DFT results

PBEsol run on O diffusion along the Σ13 (510)[001] symmetric tilt grain boundary in fcc Cu (remark: the same calculation in r2SCAN missed its lab check) finished: activation energy Q for diffusion parallel to [001], incl. any defect formation = 0.33 eV, activation energy Q for diffusion parallel to [1-50], incl. any defect formation = 1.44 eV, change in diffusion activation energy from bulk to boundary (direction of lowest activation energy) = -0.24 eV, segregation-corrected activation energy difference, Qgb + E_seg − Q_bulk (easiest direction) = -1.56 eV
RPBE run on bulk diffusion of P in fcc Rh (remark: the same calculation in r2SCAN missed its lab check) finished: Arrhenius activation energy for diffusion, including any point-defect formation term = 1.89 eV
r2SCAN run on bulk diffusion of Zr in Ru (remark: this method missed its lab check) finished: Arrhenius activation energy for diffusion, including any point-defect formation term = 4.75 eV
RPBE run on Th diffusion along the Σ3 (112)[1-10] symmetric tilt grain boundary in fcc Ir (remark: the same calculation in r2SCAN missed its lab check) finished: activation energy Q for diffusion parallel to [1-10], incl. any defect formation = 2.47 eV, activation energy Q for diffusion parallel to [11-1], incl. any defect formation = 3.29 eV, change in diffusion activation energy from bulk to boundary (direction of lowest activation energy) = -0.39 eV, segregation-corrected activation energy difference, Qgb + E_seg − Q_bulk (easiest direction) = -2.33 eV
r2SCAN run on Sc diffusion along the coincidence interface between Rh (111) and the O-terminated (0001) face of α-quartz SiO2, matched at 13:4 surface cells, rotated by 13.9°, SiO2 strained by -1.5% and -1.5% (remark: this method missed its lab check; an idealized interface; metastable, as the host can rebuild around the defect) finished: activation energy Q for diffusion parallel to [-101], incl. any defect formation = 1.72 eV, activation energy Q for diffusion parallel to [1-21], incl. any defect formation = 1.72 eV, change in diffusion activation energy from bulk to boundary (direction of lowest activation energy) = -1.79 eV, segregation-corrected activation energy difference, Qgb + E_seg − Q_bulk (easiest direction) = -4.87 eV
PBEsol run on Si diffusion along the Σ3 (110) twist grain boundary in bcc Mo (remark: the same calculation in r2SCAN missed its lab check) finished: activation energy Q for diffusion parallel to [1-12], incl. any defect formation = 3.70 eV, activation energy Q for diffusion parallel to [1-1-1], incl. any defect formation = 3.70 eV, change in diffusion activation energy from bulk to boundary (direction of lowest activation energy) = -0.38 eV, segregation-corrected activation energy difference, Qgb + E_seg − Q_bulk (easiest direction) = -0.48 eV
PBEsol run on Si diffusion along the coherent interface of W(001) with TiN(001), matched at 1:1 surface cells, rotated by 0°, TiN strained by 5.9% and 5.9% (remark: the same calculation in r2SCAN missed its lab check; an idealized interface) finished: activation energy Q for diffusion parallel to [010], incl. any defect formation = 5.69 eV, activation energy Q for diffusion parallel to [-100], incl. any defect formation = 5.69 eV, change in diffusion activation energy from bulk to boundary (direction of lowest activation energy) = 0.71 eV, segregation-corrected activation energy difference, Qgb + E_seg − Q_bulk (easiest direction) = 0.48 eV
r2SCAN run on magnesium grain boundary diffusion in fcc aluminum at the Σ9 (221)[1-10] symmetric tilt GB (remark: this method missed its lab check; may depend on the cell's width) finished: activation energy Q for diffusion parallel to [1-10], incl. any defect formation = 0.82 eV, change in diffusion activation energy from bulk to boundary (direction of lowest activation energy) = -0.63 eV, segregation-corrected activation energy difference, Qgb + E_seg − Q_bulk (easiest direction) = -0.78 eV
RPBE run on interphase-boundary diffusion of Ru along coincidence-matched Mo(110)/Ti-terminated TiN(111), matched at 14:13 surface cells, rotated by 0.8°, TiN strained by 0.2% and -2.7% (remark: the same calculation in r2SCAN missed its lab check; an idealized interface) finished: activation energy Q for diffusion parallel to [-111], incl. any defect formation = 3.61 eV, activation energy Q for diffusion parallel to [1-12], incl. any defect formation = 3.61 eV
RPBE run on N diffusion along the coincident-site Cu(111)/Si3N4(0001) heterointerface (β-Si3N4), matched at 9:1 surface cells, rotated by 0°, Si3N4 strained by -0.3% and -0.3% (remark: the same calculation in r2SCAN missed its lab check; an idealized interface) finished: activation energy Q for diffusion parallel to [-101], incl. any defect formation = 1.96 eV, activation energy Q for diffusion parallel to [1-21], incl. any defect formation = 1.96 eV, change in diffusion activation energy from bulk to boundary (direction of lowest activation energy) = 1.10 eV, segregation-corrected activation energy difference, Qgb + E_seg − Q_bulk (easiest direction) = -0.66 eV